Calculated properties

α-cristobalite SiO2(101) surface with 4.9 single silanol groups per nm², band of the Si-O stretch of OH bonded to Si (mixed with the motion of the slab's own bonds; the lower in wavenumber of 2 such; one mode per cell) at the reacting site before the step Hf-O-H* + SiMe3(NMe2) → Hf-O-SiMe3* + HNMe2 (earlier: HfCl4 binds at O-H and loses Cl as HCl, then H2O replaces the grafted group's Cl with OH, releasing HCl (three times)), simulation cell of 1.6 nm² by DFT-PBEsol (remark: not checked against measurements) → out-of-plane IR intensity per cell 48 km/mol
β-Si3N4(0001) (NH2: 6.0 nm⁻², NH: 6.0 nm⁻²), band of the Hf-N stretch of N bonded to two C and Hf (mixed with the skeletal bend at N bonded to two C and Hf; one mode per cell) at the reacting site after the step N-Hf(NH2)(NMe2)2* + NH3 → N-Hf(NH2)2(NMe2)* + HNMe2 (earlier: Hf(NMe2)4 binds at N-H and loses NMe2 as HNMe2, then NH3 replaces the grafted group's NMe2 with NH2, releasing HNMe2), simulation cell of 1.5 nm² by rev-vdW-DF2 (remark: not checked against measurements; the product may have lower forms; less sure, as it couples to atoms that were held) → out-of-plane IR intensity per cell 0.2 km/mol